[DFT-r2SCAN] In₃Y₁₂La in P4/mmm: states at the Fermi level per eV per atom of its element (La 5d) = 0.93, states at the Fermi level per eV per atom of its element (La 4f) = 0.11, states at the Fermi level per eV per atom of its element (Y 4d) = 0.87, states at the Fermi level per eV per atom of its element (In 5s) = 0.013, states at the Fermi level per eV per atom of its element (In 5p) = 0.31
[DFT-r2SCAN] Ni₃CoTi₈ in P4/mmm: states at the Fermi level per eV per atom of its element (Ti 3d) = 0.66, states at the Fermi level per eV per atom of its element (Co 3d) = 0.31, states at the Fermi level per eV per atom of its element (Ni 3d) = 0.44
[DFT-r2SCAN] Mn₄MoTi₅ in P4/mmm: states at the Fermi level per eV per atom of its element (Ti 3d) = 1.03, states at the Fermi level per eV per atom of its element (Mo 4d) = 0.88, states at the Fermi level per eV per atom of its element (Mn 3d) = 0.97
[DFT-r2SCAN] Zn₅Cu₃Sr₂ in P4̄m2: states at the Fermi level per eV per atom of its element (Sr 4d) = 0.66, states at the Fermi level per eV per atom of its element (Cu 3d) = 0.068, states at the Fermi level per eV per atom of its element (Zn 3d) = 0.006
[r²SCAN+rVV10] La4SnAsSe2 in P2/m: states at the Fermi level per eV per atom of its element (Se 4p) = 0.048
[DFT-r2SCAN] PdMg₃Ba in Pm3̄m: states at the Fermi level per eV per atom of its element (Ba 5d) = 1.45, states at the Fermi level per eV per atom of its element (Pd 4d) = 0.085
[r²SCAN+rVV10] VAg₂BaSe₃S in P1: states at the Fermi level per eV per atom of its element (Ag 4d) = 0.030, states at the Fermi level per eV per atom of its element (Ba 5d) = 0.024, states at the Fermi level per eV per atom of its element (V 3d) = 0.45, states at the Fermi level per eV per atom of its element (Se 4p) = 0.077, states at the Fermi level per eV per atom of its element (S 3p) = 0.071
[DFT-r2SCAN] Mo₂V₅Ti in I4/mmm: states at the Fermi level per eV per atom of its element (Ti 3d) = 0.74, states at the Fermi level per eV per atom of its element (V 3d) = 1.18, states at the Fermi level per eV per atom of its element (Mo 4d) = 0.50
[DFT-r2SCAN] CuIr₂Mg in C2/m: states at the Fermi level per eV per atom of its element (Ir 5d) = 1.14, states at the Fermi level per eV per atom of its element (Cu 3d) = 0.25
[DFT-r2SCAN] NiPTe in Pmn2₁: states at the Fermi level per eV per atom of its element (P 3p) = 0.38, states at the Fermi level per eV per atom of its element (Ni 3d) = 0.70, states at the Fermi level per eV per atom of its element (Te 5s) = 0.060, states at the Fermi level per eV per atom of its element (Te 5p) = 0.35
[DFT-r2SCAN] Y2In in Pnma: states at the Fermi level per eV per atom of its element (Y 4d) = 0.88, states at the Fermi level per eV per atom of its element (In 5s) = 0.015, states at the Fermi level per eV per atom of its element (In 5p) = 0.28
[DFT-r2SCAN] Mg2IrAg2 in I4/mmm: states at the Fermi level per eV per atom of its element (Ir 5d) = 0.27, states at the Fermi level per eV per atom of its element (Ag 4d) = 0.028